When a surface Hf atom (bonded to 5 O and N, and to O of the adsorbate; 1.1 Å below the adsorbate-free surface's top heavy atom) beside intact adsorbed O3 on aminated monoclinic HfO2(001), with 3.8 bridging NH2 and 3.8 bridging OH per nm² (coverage 0.95 per nm²) is calculated with r2SCAN+rVV10 (remark: the surface is metastable, as it has a lower form; at best metastable, as a reacted form is lower; a bond of the surface opens), the minimum bond distance r_min(Hf–O) is 2.00 angstrom, the longest Hf-O bond distance is 2.29 angstrom, the d(Hf–N) is 2.44 angstrom and the Hf(surface)-O(adsorbate) bond distance is 2.12 angstrom.
When C substituting for B next to a B vacancy defect in zinc-blende BN (charge 0, spin 1, about Cs symmetry, nucleus: B with 4 N at 1.51 to 1.58 Å, 1.51 Å from the atom with the most spin) is calculated with PBEsol on HSE06 geometries, the isotropic hyperfine parameter a for ¹¹B is -6.02 MHz, the ¹¹B anisotropic hyperfine constant b (A∥ = a + 2b) is 1.00 MHz, the ¹¹B quadrupolar coupling constant CQ is -0.58 MHz and the N↑ − N↓ in the atom's Voronoi cell is -0.002 electrons.
When Ti substituting for Si next to a Si vacancy defect in 4H-SiC (at the h site of Si and the k site of Si, spin moment 3 μB in charge state -1 and 2 μB in charge state -2) is calculated with HISS (remark: the same atoms are lower as another defect; the spin is unsure; other motions may carry the capture; the carrier moves to other atoms on the way, and a lower barrier may exist; such barriers missed their lab check, and real ones can be far lower), the Marcus barrier for conduction-band electron capture by the -1 charge state is 0.33 eV.
When an F atom (bonded to 3 La of the surface) of reacted F2 (split into 2 × F (on La)) on bare hexagonal La2O3(0001) (coverage 0.83 per nm²) is calculated with HSE06 ΔSCF on r2SCAN+rVV10 geometries (remark: not checked against measurements; other products may be lower; a little less sure, as it converged slowly), the F 1s core-level shift (CLS) from F bonded to F in the free F2 molecule is -8.71 eV.
We ran ωB97X-D3(BJ) on gaseous MnCp(CO)2(NH3) (name: amminedicarbonyl(cyclopentadienyl)manganese) and found that its energy of zero-point vibrations is 3.878 eV.
When Sn-doped tetragonal ZrO2 (P42/nmc) with 6.25% of the cation sites substituted (film constrained in plane to the (001) net of the polar phase, biaxially strained by 0%, own lowest-energy orientation, alloy modeled by one Zr30Sn2O64 SQS) is calculated with r²SCAN (remark: not checked against measurements), the min(apc, bpc, cpc) is 5.068 angstrom, the intermediate pseudo-cubic cell parameter is 5.098 angstrom and the pseudocubic long-axis length is 5.297 angstrom.
We ran LAK on r2SCAN geometries on an In atom (bonded to 5 O; to 4 O without the defect; 3.86 Å from the defect) at an O vacancy holding one H (charge +1; as H on metal; the missing O was bonded to 3 In; nearest metals In at 1.9 Å, In at 2.1 Å, In at 2.3 Å, In at 3.1 Å and Ga at 3.3 Å) in non-crystalline In–Ga–Zn oxide with [In]:[Ga]:[Zn] = 2:1:1 (remark: such values missed their lab check, which had only other elements; a learned potential made the glass) and found that its ¹¹⁵In NMR quadrupolar coupling parameter C_Q is 138 MHz.
When gaseous Sn(O)H (name: hydridooxotin) is calculated with binary-encounter-Bethe (BEB) theory on G0W0 levels//ωB97X-D3(BJ) (remark: not checked against measurements), the electron-impact TICS at 70 eV is 6.29 Å², the electron-impact TICS at 100 eV is 5.97 Å², the electron-impact TICS at 200 eV is 4.61 Å², the electron-impact TICS at 500 eV is 2.66 Å² and the electron-impact TICS at 1000 eV is 1.60 Å².
We ran transition-state theory with Eckart tunneling on PBE0-D3(BJ)//ωB97X-D3(BJ) on the gas-phase ligand exchange via proton transfer WCl6 + (CH3)3CNH2 → W((CH3)3CNH)Cl5 + HCl (remark: the same calculation in ωB97M-V missed its lab check on rates) and found that its log10 k at 100 °C (high-pressure limit, k in cm³ molecule⁻¹ s⁻¹) is -26.7, its log10 k at 200 °C (high-pressure limit, k in cm³ molecule⁻¹ s⁻¹) is -24.2, its log10 k at 300 °C (high-pressure limit, k in cm³ molecule⁻¹ s⁻¹) is -22.6 and its log10 k at 400 °C (high-pressure limit, k in cm³ molecule⁻¹ s⁻¹) is -21.5.
When Pb substituting for Ga in β-Ga2O3 (defect with net charge +1 on a six-coordinate (octahedral) Ga site) is calculated with PBEsol (partly with r2SCAN force constants) + T-matrix (remark: not checked against measurements; the defect's scattering is probably a little low; a charged defect's resonance can depend on the cell's size), the lowest resonant phonon-scattering frequency, sharp or broad, from the scattering phase shifts is 2.1 THz.
When wurtzite AlN with Zn on 16.7% of the cation sites and Zr on 16.7% of the cation sites ((0001) film at -1% biaxial strain, one quasi-random Al32Zn8Zr8N48 cell, uniform polarization reversal through the layered hexagonal structure) is calculated with HSE06 on r2SCAN+rVV10 geometries, the calculated band gap (at the transition state) is 2.0 eV.
We ran HISS on an Al-on-N antisite in wurtzite AlN in P63mc (spin magnetic moments of 1 and 0 μB in charge states -1 and -2, respectively) (remark: such barriers missed their lab check, and real ones can be far lower) and found that its Eb,n (classical, CC diagram, q = -1 before capture) is 0.17 eV and its Marcus barrier for conduction-band electron capture by the -1 charge state is 0.15 eV.
When subsurface nitrogen occupying an interstitial position in Mo(100) (10.1 N/nm² adlayer (8 per cell), weakest-bound atom placed in its most stable position 2.15 to 4.3 Å beneath the surface, all others adsorbed) is calculated with BEEF-vdW on rescaled rev-vdW-DF2 geometries (remark: the same calculation in rev-vdW-DF2 missed its lab check on pure metals), the energy relative to the N adatom is 2.16 eV.
When interstitial K in zinc-blende ZnS in F-43m is calculated with HSE, the d_min(K–S), q = 0 is 2.65 angstrom.
When Te substituting for Se in ordered Mg0.25Zn0.75Se in P-43m (ordered alloy) is calculated with DD-RSH-CAM, the d_min(Te–Se), q = +2 is 2.61 angstrom and the off-centre displacement of the Te atom at charge +2 is 0.74 angstrom.
We ran r2SCAN+rVV10 on initially bare rutile SnO2(110), after replacing 4.7 O per nm² by S (1.29 nm² cell) (remark: sensitive to the slab's thickness) and found that its number of broken back bonds per cell is 0.
We ran HSE06 on r2SCAN geometries on a Zn atom (bonded to 3 O and 1 H; to 4 O without the defect; 2.13 Å from the defect) at an O vacancy with one H 2.7 Å away (charge -1; as H on metal; the missing O was bonded to 1 In, 1 Ga and 1 Zn; the metals nearest to the vacant site are Zn at 1.8 Å, In at 1.8 Å, In at 2.8 Å, In at 2.9 Å and Ga at 3.1 Å) in non-crystalline In–Ga–Zn oxide with [In]:[Ga]:[Zn] = 4:2:3 (remark: such values missed their lab check; a learned potential made the glass; metals trap two of the electrons, and in HSE06 such forms are almost never as stable as charge +1) and found that its ⁶⁷Zn NQCC (C_Q) is -48.7 MHz.
When the cleavage of the Si–N bond of the silicon nitride cluster model SiF3-N(SiH3)2 by HF in aqueous solution (explicit solvation by 4 further H2O, 1 mol dm⁻³ etchant, by an associative mechanism) is calculated with ωB97M-V/SMD//B3LYP-D4 (remark: this method missed its lab check), the ΔE_elec of the reactant complex vs. separated reactants is -25.4 kJ/mol, the electronic energy of the first saddle point (Si–F bond making with H transfer) relative to the separated-reactant asymptote is -31.7 kJ/mol, the ΔE_elec of the first intermediate (adduct) vs. separated reactants is -78.2 kJ/mol, the relative electronic energy of TS2 (H transfer, separated reactants as zero) is -40.7 kJ/mol, the ΔEel(separated reactants → adduct IM2) is -64.1 kJ/mol and the electronic energy of transition state 3, where the silicon–oxygen bond forms, relative to infinitely separated reactants is -55.8 kJ/mol.
When a Ga atom (with a share of the trapped electrons; neighbours O at 1.91, 1.92, 1.99 and 2.01 Å; nearest metal Ga at 2.80 Å; 1.83 Å from the defect) at an O vacancy holding one H (charge -1; as H on metal; the missing O was bonded to 4 Ga; nearest metals Ga at 1.4 Å, Ga at 1.8 Å, Ga at 2.3 Å, Ga at 2.5 Å and Ga at 3.3 Å) in amorphous In-Ga-O with In:Ga = 1:5 is calculated with HSE06 on r2SCAN geometries (remark: such values missed their lab check; a learned potential made the glass; it may ionize in a larger cell; metals trap two of the electrons, and in HSE06 such forms are almost never as stable as charge +1), the C_Q(⁷¹Ga) is 18.4 MHz and the asymmetry parameter η of the electric field gradient tensor is 0.48.
We ran RPBE//rev-vdW-DF2 on CH3C(CH)CH3 on Al-terminated ZrAl3(110) with the ZrAl₃-type (D0₂₃) structure (remark: the same calculation in rev-vdW-DF2 missed its lab check) and found that its formation energy relative to CH4(g) and H2(g) is 3.79 eV.
We ran HSE on an O vacancy with one H 2.7 Å away (charge 0; as H on metal; the missing O was bonded to 1 In, 1 Ga and 1 Zn; the metals nearest to the vacant site are In at 2.0 Å, Zn at 2.1 Å, Zn at 2.3 Å, Zn at 3.1 Å and In at 3.2 Å) in amorphous InGaZnO4 (remark: not checked against measurements; a learned potential made the glass; the structure isn't a minimum in HSE06; it may ionize in a larger cell) and found that its energy relative to the average of the states with one more and one fewer electron (positive means this form is never stable) is 0.59 eV.
We ran r²SCAN on the 11 non-hydroxyl O atoms (those within 4 Å of the defect) at interstitial H (charge +1; as a hydroxyl; nearest metals In at 2.5 Å, Zn at 2.6 Å, In at 2.6 Å, Zn at 2.7 Å and Zn at 2.8 Å) in non-crystalline In–Ga–Zn oxide with [In]:[Ga]:[Zn] = 2:1:3 (remark: not checked against measurements; a learned potential made the glass; without the cell's charged background, about 0.2 eV higher per unit of positive charge) and found that its mean initial-state ΔEB(O 1s) relative to the same atoms with no defect is 0.12 eV.
We ran rev-vdW-DF2 on an ordered monolayer of the carboxylic acid C9H18O2 (R-COOH → RCOO* + ½ H2, R = octyl) on bare tetragonal W2N(001), of the β-Mo2N type (molecules packed at 5.46 per nm², 1 to a cell) (remark: this kind of calculation missed its lab check; such tilts were far too large) and found that its chain tilt θt away from the perpendicular to the surface is 24 deg.
When an O atom (in C6MoO6; bonded to C, and to 2 Ta of the surface; one of 2 alike) of reacted Mo(CO)6 (split into C5MoO5 (on Ta) and CO (on Ta)) on bare θ-TaN(0001), ending in Ta (coverage 1.12 per nm²) is calculated with PBEsol ΔSCF on r2SCAN+rVV10 geometries (remark: its lab check passed, but had no case like this; the surface is metastable, as it has a lower form; other products may be lower), the O 1s core-level binding energy (CLBE, Fermi-level reference, aligned to one measured peak) is 531.94 eV.
We ran r2SCAN+rVV10 on an F atom (bonded to Al of the surface; F-surface Al 1.66 Å) of the adsorbed product of the step WF5* → WF4* + F* (earlier: WF6 dissociates at its bond to F) on bare, unpassivated (0001) surface of the α polymorph of Al2O3 (at a coverage of 0.73/nm²) (remark: the product may have lower forms) and found that its perpendicular height above the outermost heavy atom of the adsorbate-free substrate is 2.2 angstrom.
We ran LAK on r2SCAN geometries on a Zn atom (bonded to 4 O; 3.63 Å from the defect) at an O vacancy holding one H (charge -1; as H on metal; the missing O was bonded to 2 Ga and 1 Zn; nearest metals Ga at 1.4 Å, Ga at 1.6 Å, Zn at 1.7 Å, Zn at 3.2 Å and Zn at 3.3 Å) in amorphous Ga-Zn-O with Ga:Zn = 1:5 (remark: such values missed their lab check; a learned potential made the glass; it may ionize in a larger cell; metals trap two of the electrons, and in HSE06 such forms are almost never as stable as charge +1) and found that its ⁶⁷Zn NQCC (C_Q) is 24.2 MHz.
We ran HSE on Ga substituting for Hf next to Ta substituting for Hf in ordered Hf0.5Zr0.5O2 in Pc (polar orthorhombic phase, Hf and Zr in alternate (001) planes, charge +1, spin 1/2, about C1 symmetry, nucleus: Hf with 7 O at 2.03 to 2.37 Å, 2.37 Å from the atom with the most spin) (remark: a lower, rearranged state exists; the isotropic part lacks core polarization) and found that its ¹⁷⁷Hf HFC principal value Aii (lowest in magnitude) is -11.2 MHz, its principal component of A(¹⁷⁷Hf) with the second-largest magnitude is -11.9 MHz and its hafnium-177 hyperfine interaction tensor eigenvalue farthest from zero is -12.6 MHz.
When the reaction N-Si(SiCl3)Cl2* + NH2 → N-Si(SiCl3)Cl(NH2)* + Cl (ligand's substitution by a radical; following N-H* + Si2Cl6 → N-Si(SiCl3)Cl2* + HCl; the grafted Si is bonded to one NH of the surface; SiCl3 = trichlorosilyl) on β-Si3N4(0001) with NH2 at 6.0 × 10¹⁴ cm⁻² and NH at 6.0 × 10¹⁴ cm⁻² (slab area 1.50 nm² per cell) is calculated with r2SCAN+rVV10 (remark: a state is metallic, and so sensitive to the k-mesh; the surface has already gained unpaired spins), the ZPE(adsorbed pre-reaction complex) − ZPE(separated reactants) is 0.20 eV.
When layered hexagonal (held flat) AlN with In on 8.33% of the cation sites and La on 8.33% of the cation sites (stress-free, one quasi-random Al40In4La4N48 cell) is calculated with r2SCAN+rVV10, the effective coordination number of N is 3.8 and the d_mean(N), bond length is 1.958 angstrom.
We ran ωB97M-V/SMD//B3LYP-D4 on the first transition state in the aqueous cleavage of the Si-H bond of Si(OSiH3)2(SiH3)-H (a cluster model of silicon's native oxide) by HF2⁻ (3 further explicit waters, etchant at 1 mol/L, associative path; at this point: Si-F forms and H transfer) and found that its Si(central)–H(leaving) Wiberg index is 0.88, its IAO-derived charge of the silicon center is 1.19 e, its leaving H atom charge (IAO) is -0.18 e and its Wiberg bond index (WBI) for the incipient Si–F bond is 0.23.
We ran r²SCAN on Sb substituting for Nb in NbN in P-6m2 and found that its partial charge on antimony from Bader analysis is 0.92 e, its μ(Sb) is 0 Bohr magnetons, its V_rel is 5.2 Å^3, its d_min(Sb-N) is 2.38 angstrom and its d_min(Sb-Nb) is 2.91 angstrom.
We ran GGA-PBEsol on the band of the rock of CH3 bonded to O (mixed with the O-C stretch of CH3 bonded to O; 7 modes per cell) at the reacting site after the step Si-H* + Hf(OMe)4 → Si-Hf(OMe)3* + MeOH on Si(100)-(2×1):H with one H bonded to each Si of every dimer (supercell cross-section 1.2 nm²) (remark: not checked against measurements; the product may have lower forms; rough, from few k-points) and found that its IR intensity per cell summed over both in-plane directions is 660 km/mol.